First-principles data

According to LDA, AgScS2 (P3m1, trigonal) has a lowest optical phonon at the zone centre (negative if imaginary) of 68.72 cm⁻¹, a mean electronic relative permittivity of 9.387 and a long-wavelength refractive index (mean over directions) of 3.064. At the r²SCAN level, Pd2In3 (P-3m1, trigonal) (-2.4% biaxial strain in the (0001) plane, other dimensions held) shows a lowest optical phonon at the zone centre (negative if imaginary) of 99.20 cm⁻¹. At the PBEsol level, ordered Zr3In0.5Al0.5 (Pm-3, cubic) shows a lowest optical phonon at the zone centre (negative if imaginary) of 108.0 cm⁻¹, an electron-phonon coupling constant λ of 0.645 and an electrons' mean free path at 300 K of 2.690 nm. According to r²SCAN, LiScSn2O6 (R3, rhombohedral) (-1.2% uniaxial strain along [0001]) has a lowest optical phonon at the zone centre (negative if imaginary) of 178.3 cm⁻¹.